Calculations on H atom transfer from adsorbed CH2OH to the Si-terminated NbSi2(10-12) surface, leaving CHOH* with harmonic transition-state theory on r2SCAN+rVV10//rev-vdW-DF2 (remark: the same calculation in rev-vdW-DF2 missed its lab check on barriers) yield a log10 k_f(200 °C) in s⁻¹ of 3.2, a log10 k_f(300 °C) in s⁻¹ of 5.0 and a log10 k_f(400 °C) in s⁻¹ of 6.3.
With harmonic transition-state theory on r2SCAN+rVV10//rev-vdW-DF2, we obtain for the reaction SiF3CH3* → CH3* + SiF3* on Ru(0001) (remark: the same calculation in rev-vdW-DF2 missed its lab check on barriers) a log10 k_f(200 °C) in s⁻¹ of 5.5, a log10 k_f(300 °C) in s⁻¹ of 6.4, a log10 k_f(400 °C) in s⁻¹ of 7.1, a log10 of the site-normalized backward rate constant in s⁻¹ at unit coverages, 300 °C of -2.0 and a reactive sticking coefficient at 300 °C (log10) of -5.3.
With harmonic transition-state theory on optB88-vdW//rev-vdW-DF2, we obtain for the reaction Al(C2H5)3Cl* + Ti(CH3)Cl2* → Al(C2H5)2Cl* + Ti(C2H5)(CH3)Cl2* on Al-terminated γ-TiAl(110) (remark: the same calculation in rev-vdW-DF2 missed its lab check on barriers) a lg(k_f/s⁻¹) at 200 °C, site-normalised, unit coverages of 7.4, a lg(k_f/s⁻¹) at 300 °C, site-normalised, unit coverages of 8.1, a lg(k_f/s⁻¹) at 400 °C, site-normalised, unit coverages of 8.6 and a log10 of the site-normalized backward rate constant in s⁻¹ at unit coverages, 300 °C of 4.2.
Calculations on Al(CH3)Cl* dissociation into AlCl* and CH3* on Mo(321) with harmonic transition-state theory on r2SCAN+rVV10//rev-vdW-DF2 (remark: the same calculation in rev-vdW-DF2 missed its lab check on barriers) yield a log10 k_f(200 °C) in s⁻¹ of 10.6, a log10 k_f(300 °C) in s⁻¹ of 10.9, a log10 k_f(400 °C) in s⁻¹ of 11.1 and a log10 of the site-normalized backward rate constant in s⁻¹ at unit coverages, 300 °C of 3.5.
With harmonic transition-state theory on RPBE//rev-vdW-DF2, we obtain for the surface reaction cyclo[C(C)CHCHCHCH](ads) → cyclo[C(C)CCHCHCH](ads) + H(ads) on Rh(111) a log10 k_f(200 °C) in s⁻¹ of 4.3, a log10 k_f(300 °C) in s⁻¹ of 6.0, a log10 k_f(400 °C) in s⁻¹ of 7.2 and a log10 of the site-normalized backward rate constant in s⁻¹ at unit coverages, 300 °C of 8.3.
Calculations on the reaction Co(iPr-amd)* → Co* + iPr-amd* on Al/Co-terminated CoAl(110) (iPr-amd: N,N'-diisopropylacetamidinate) with harmonic transition-state theory on rev-vdW-DF2 (remark: this method missed its lab check on barriers; the program warned about an electronic state) yield a log10 k_f(200 °C) in s⁻¹ of 7.7, a log10 k_f(300 °C) in s⁻¹ of 8.6, a log10 k_f(400 °C) in s⁻¹ of 9.3 and a log10 of the site-normalized backward rate constant in s⁻¹ at unit coverages, 300 °C of 9.4.
Calculations on CH3N(C)CH* dissociation into CH3NC* and CH* on Co(0001) with harmonic transition-state theory on RPBE//rev-vdW-DF2 yield a log10 k_f(200 °C) in s⁻¹ of 9.2, a log10 k_f(300 °C) in s⁻¹ of 9.9, a log10 k_f(400 °C) in s⁻¹ of 10.4 and a log10 of the site-normalized backward rate constant in s⁻¹ at unit coverages, 300 °C of 0.4.
With harmonic transition-state theory on RPBE//rev-vdW-DF2, we obtain for the reaction Co(tmeda)Cl2* → Co(CH3N(CH3)CH2CHN(CH3)CH3)Cl2* + H* on Si-terminated CoSi2(111) (tmeda: tetramethylethylenediamine) (remark: the path may rise further; the barrier may be too low, as DFT didn't follow the whole path; only an estimate, as no saddle converged) a log10 k_f(200 °C) in s⁻¹ of -12.1, a log10 k_f(300 °C) in s⁻¹ of -8.2, a log10 k_f(400 °C) in s⁻¹ of -5.4 and a reactive sticking coefficient at 300 °C (log10) of -23.5.
Calculations on Al(CH3)3* dissociation into Al(CH3)2* and CH3* on W(110) with harmonic transition-state theory on RPBE//rev-vdW-DF2 (remark: the saddle is mainly another motion than the bond's breaking) yield a log10 k_f(200 °C) in s⁻¹ of 13.0, a log10 k_f(300 °C) in s⁻¹ of 13.1, a log10 k_f(400 °C) in s⁻¹ of 13.1, a log10 of the site-normalized backward rate constant in s⁻¹ at unit coverages, 300 °C of 5.0 and a reactive sticking coefficient at 300 °C (log10) of -1.0.
With harmonic transition-state theory on RPBE//rev-vdW-DF2, we obtain for the reaction NiCl2* + SiCl3* → NiCl* + SiCl4* on Ni-terminated δ-Ni2Si(100) (axes b < a < c) (remark: further bonds break past the saddle) a lg(k_f/s⁻¹) at 200 °C, site-normalised, unit coverages of -2.0, a lg(k_f/s⁻¹) at 300 °C, site-normalised, unit coverages of 0.6, a lg(k_f/s⁻¹) at 400 °C, site-normalised, unit coverages of 2.4 and a log10 of the site-normalized backward rate constant in s⁻¹ at unit coverages, 300 °C of 8.9.
With harmonic transition-state theory on RPBE//rev-vdW-DF2, we obtain for the reaction MoF5* → MoF4* + F* on Si-terminated Mo3Si(110) (remark: further bonds break past the saddle) a log10 k_f(200 °C) in s⁻¹ of 12.0, a log10 k_f(300 °C) in s⁻¹ of 12.2, a log10 k_f(400 °C) in s⁻¹ of 12.3 and a reactive sticking coefficient at 300 °C (log10) of 0.0.
With harmonic transition-state theory on optB88-vdW//rev-vdW-DF2, we obtain for loss of one Br atom from adsorbed SiBr3CH3 to the surface, forming SiBr2CH3* and Br*, on Si-terminated WSi2(112) in the tetragonal phase (remark: the same calculation in rev-vdW-DF2 missed its lab check on barriers) a log10 k_f(200 °C) in s⁻¹ of 7.5, a log10 k_f(300 °C) in s⁻¹ of 8.4, a log10 k_f(400 °C) in s⁻¹ of 9.1, a log10 of the site-normalized backward rate constant in s⁻¹ at unit coverages, 300 °C of -4.9 and a reactive sticking coefficient at 300 °C (log10) of -3.3.